Computed values

* CaV2O4 in R3m: HSE calculated E_gap 2.63 eV; vs measured: CaV2O4 (Pnma): optical gap = 0.07 eV (onset of optical conductivity, optical conductivity from reflectivity)
* Cl2N4Sr4W in P2_1/m: r²SCAN calculated E_gap 2.69 eV
* As2Mg2MnRu in Ibam: HSE calculated E_gap 0.00 eV
* BaCuS4Th in P2_1/m: HSE calculated E_gap 0.00 eV
* CrRbSe2 in R-3m: HSE calculated E_gap 1.65 eV
* Li2AgAs in P63/mmc: HSE calculated E_gap 0.00 eV
* INiTh in C2/m: HSE calculated E_gap 0.00 eV
* C6H13NO4 in P2/c: HSE calculated E_gap 4.96 eV
* Al2MnNiRh2Ti2 in P-4m2: r²SCAN calculated E_gap 0.00 eV
* Li3HoSb2 in P-3m1: HSE (remark: 4f levels left out) calculated E_gap 0.14 eV
* FeHP2O7 in P21/c: HSE calculated E_gap 4.07 eV
* La3Ru4Si12 in Cmce: r²SCAN calculated E_gap 0.00 eV